Computed values

We ran v2-sregTM on Ni substituting for Ru (site 4 of 4) in Ru2Co3 (P3m1) (25% Ni) and found that its density of states within about 0.4 eV of the Fermi level is 1.137 states/eV per atom, its spin polarisation near the Fermi level is -19.56 %, its net spin moment of the cell is 8.889 μB and its largest spin moment on one atom is 1.758 μB.
When the point defect Au_{As} in Cu₃AsS₄ (P-43m) (1/4 substitution) is calculated with WC, the density of states within about 0.4 eV of the Fermi level is 0.520 states/eV per atom.
We ran vdW-DF3-opt2 on Al₃Mo₅ (I4/mcm) and found that its density of states within about 0.4 eV of the Fermi level is 0.614 states/eV per atom.
When Zn₃BaP₃ (Pm-3n) is calculated with BEEF-vdW, the density of states within about 0.4 eV of the Fermi level is 0.182 states/eV per atom.
When Ni₄Co₂La₃ (C2/m) is calculated with DFT-LDA, the density of states within about 0.4 eV of the Fermi level is 0.966 states/eV per atom.
We ran r2SCAN meta-GGA on In₂Ag₂Ba (Cmme) and found that its density of states within about 0.4 eV of the Fermi level is 0.577 states/eV per atom.
When the point defect Cu_{Co} (3-fold site) in Co₂₁Mn₂B₆ (Fm-3m) (1/21 substitution) is calculated with HSE06 hybrid DFT (remark: doubtful: the cells may be in different spin or electronic states, so their differences needn't come from the stated change), the density of states within about 0.4 eV of the Fermi level is 0.250 states/eV per atom, the spin polarisation near the Fermi level is -26.19 % and the net spin moment of the cell is 41.67 μB.
We ran r2SCAN meta-GGA on the neutral point defect V_{Sn} (7-fold site) in Sn₇Rh₃ (Im-3m) (40-atom supercell) and found that its density of states within about 0.4 eV of the Fermi level is 0.353 states/eV per atom.
We ran r²SCAN+rVV10 on the neutral point defect Ni_{Ga} (4-fold site) in Ga₃Ni₄Y₂Si (P-4m2) (30-atom supercell) and found that its density of states within about 0.4 eV of the Fermi level is 0.629 states/eV per atom.
We ran DFT (PBEsol) on a neutral O vacancy in Ba3Bi4O12 (Im-3) (38-atom cell) and found that its density of states within about 0.4 eV of the Fermi level is 0.092 states/eV per atom.
When the point defect Na_{Zr} (14-fold site) in Pt₅Zr₃ (P4/mmm) (1/12 substitution) is calculated with DFT (PBEsol), the density of states within about 0.4 eV of the Fermi level is 0.515 states/eV per atom.
When Mg substituting for Ni in NiSi2 (Fm-3m) (1 in 16) is calculated with rVV10 (remark: doubtful), the density of states within about 0.4 eV of the Fermi level is 0.331 states/eV per atom.
When WTa₂Zr₂C₅ (C2/m) is calculated with HSE06 hybrid DFT, the density of states within about 0.4 eV of the Fermi level is 0.223 states/eV per atom.
When L12 YPd3 (Pm-3m) is calculated with HISS, the density of states within about 0.4 eV of the Fermi level is 0.238 states/eV per atom.
When Tb2Co2I (P63/mmc) is calculated with r2SCAN meta-GGA, the density of states within about 0.4 eV of the Fermi level is 1.532 states/eV per atom, the spin polarisation near the Fermi level is -67.76 % and the largest spin moment on one atom is 5.796 μB.
We ran HSE12s on the neutral point defect V_{Al} in AlTa₂ZrC₂ (P6₃/mmc) (48-atom supercell) (remark: doubtful: the average over energy may be far from the value at the Fermi level itself, and can even change the other way) and found that its density of states within about 0.4 eV of the Fermi level is 0.281 states/eV per atom.